Simulation summary

* tungsten replacing one molybdenum atom 1.7 Å beneath the silicon-terminated (10-11) face of hexagonal MoSi2: rev-vdW-DF2 height of the tungsten atom over the uppermost atoms of the pristine surface -1.68 Å, distance of W from the ideal lattice position 0.00 Å, shortest W–Si distance 2.58 Å, QTAIM charge of W 0.18 e, greatest distance moved by a host atom 0.02 Å